A neutral In-on-Al antisite in ordered BaIn$_{3.5}$Al$_{0.5}$ (space group P$\bar{4}$m2) (40-atom supercell, elemental reference states) was studied in optB88-vdW (remark: doubtful: it includes the strain energy of another functional's geometry), where its energy of formation equals -0.1 eV. Within MS2, a two-dimensional structure of SnBr$_{2}$ (space group P$\bar{3}$m1) (2 layers thick) is found to have an IP of 6.5 eV. A neutral vacancy on the S sublattice (site 3 of 3) in NbWS$_{3}$Te (space group Pm) (36-atom supercell, elemental reference states) was studied in PET-OMat-S (machine-learned potential) (remark: doubtful: it includes the strain energy of another functional's geometry), where its energy of formation equals 3.1 eV. Within HSE06+D3(BJ), a neutral vacancy on the Sn sublattice (site 3 of 5) in Mg$_{3}$Sn$_{5}$O$_{8}$ (space group Pm) (32-atom supercell, elemental reference states) (remark: doubtful: it includes the strain energy of another functional's geometry) is found to have an energy of formation of 2.4 eV. The (10$\bar{1}$1) surface plane of Rh$_{2}$NiAl$_{4}$ (space group R$\bar{3}$m) (14.1 Å thin film) was studied in r²SCAN+rVV10, where its work function φ equals 4.2 eV. The (001) surface plane of Ti$_{5}$Ru$_{6}$Al (space group Immm) (12.9 Å thin film) was studied in r²SCAN, where its average nearest-neighbor distance equals 2.573 Å, its separation of the film's two opposite outermost atomic planes equals 10.81 Å and its minimum atomic pair distance r$_{min}$ equals 2.514 Å. Hf$_{2}$Ti$_{3}$Ge$_{4}$ (space group P2$_{1}$/c) was studied in HSE (remark: doubtful: it includes the strain energy of another functional's geometry), where its formation energy equals -0.8 eV/atom. The (010) surface plane of α-Rb$_{2}$Te (space group Pnma) (5.5 Å thin film) was studied in r²SCAN+D3(BJ)-ATM, where its IP equals 2.9 eV. In experiments on Rb2Te (phase not stated), the ionisation energy is 3.7 eV (photoemission threshold). The (100) surface plane of Ag$_{2}$Cu$_{3}$ (space group P4/mmm) (4.2 Å thin film) was studied in HSE, where its computed E$_{gap}$ equals 0.0 eV. Within GGA-PBEsol, a (100) surface slab of SrMgAg$_{5}$ (thickness ≈ 7 Å, Li substituted for the outermost Ag) is found to have a work function φ of 2.9 eV. Fe$_{8}$Si (space group I4/mmm) was studied in PBEsol+DMFT, where its largest persistent d-electron local moment in the paramagnet equals 0.700 μ_B, its largest instantaneous d-electron local moment equals 1.916 μ_B and its mass enhancement m*/m equals 1.844. Within LDA, the (110) surface plane of Sr$_{2}$Zn$_{3}$ (space group Cmce) (5.0 Å thin film) (remark: doubtful: it includes the strain energy of another functional's geometry) is found to have a surface energy γ of 0.7 J/m^2. Ga substituting for Pb in zero-dimensional perovskite Cs4PbBr6 (space group R-3c) (1 in 4) was studied in r²SCAN, where its substitutional energy equals 1.6 eV. A neutral vacancy on the O sublattice in La$_{2}$Y$_{2}$Sn$_{2}$O (space group I4/mmm) (35-atom supercell, elemental reference states) was studied in GGA-PBEsol, where its energy of formation equals 6.5 eV. Within LC-ωPBE, substitutional Br on the Se site in MoSSe (space group Pnnm) (site fraction 1/8) is found to have a computed electronic gap between occupied and empty levels of 4.267 eV, a total spin magnetic moment of the cell of 1 μ_B and a largest local spin magnetic moment μ$_{spin}$ of 0.759 μ_B. The (100) surface plane of CaAu$_{2}$Al (space group Pnma) (7.5 Å thin film) was studied in GGA-PBEsol, where its work function φ equals 4.3 eV.